Calculated properties

Task: estimate the PBEsol result for Ca2Fe2OS2F2 [I4/mmm].
Answer: calculated band gap 0.00 eV